DFT results

FePt<sub>5</sub>Ni<sub>6</sub> (Immm, no. 71) was studied in r2SCAN+rVV10, where its total magnetic moment per atom equals 0.8 μ_B/atom. Within r²SCAN, the (11-20) surface of Cd3ZnSTe3 (R3m) (6.6 Å film) is found to have a calculated band gap E<sub>g</sub> of 1.9 eV.